| compound | symmetry | system | method | remark | log10 of the vacancies per host atom needed to trap half of the N (100 °C) | log10 of the vacancies per host atom needed to trap half of the N (400 °C) | log10 of the vacancies per host atom needed to trap half of the N (800 °C) |
|---|---|---|---|---|---|---|---|
| TiSi2 (titanium disilicide) | Cmcm | N bound to the Ti vacancy | DFT-r2SCAN | not checked against measurements | -15.2 | -8.7 | -5.8 |